First-principles data

formula	symmetry	functional	result
CdO (cadmium oxide)	I4/m, No. 87	DFT-PBEsol	minimum optical phonon frequency ω_min at the Γ point (imaginary modes negative) 34.78 cm^-1; mean phonon thermal conductivity κ_ph at a temperature of 300 K 3.692 W m⁻¹ K⁻¹; basal-plane (⊥ c) lattice thermal conductivity at T = 300 K 3.433 W m⁻¹ K⁻¹; lattice contribution to the c-axis thermal conductivity at 300 K 4.212 W m⁻¹ K⁻¹; orientation-averaged phonon thermal conductivity at 300 K for isotopically pure material 3.740 W m⁻¹ K⁻¹
BaSF	C2/m, No. 12	HSEsol+SOC	minimum optical phonon frequency ω_min at the Γ point (imaginary modes negative) 74.00 cm^-1